crystal	functional	remark	result
one NH3 molecule on free-standing graphene with a six-atom hole (one ring) whose 6 rim atoms each carry one H	r2SCAN+rVV10	r2SCAN+rVV10 missed its lab check on the few such cases measured	ΔE (free gas → permeation TS) 1.76 eV; physisorption energy E_phys (negative if exothermic) -0.420 eV; permeation barrier height E(TS) − E(physisorbed) 2.18 eV
one NO molecule on free-standing monolayer h-BN with a six-atom hole (one ring) whose 6 rim atoms each carry one H	RPBE-D3(0) on r2SCAN+rVV10 geometries	r2SCAN+rVV10 missed its lab check on the few such cases measured; the molecule can also react with the sheet; partly strain, at r2SCAN+rVV10's lattice constant	ΔE (free gas → permeation TS) 0.94 eV; permeation barrier height E(TS) − E(physisorbed) 1.07 eV